With DFT (PBE), we obtain for a sheet of Pt3SSe5 a calculated electronic band gap of 1.40 eV.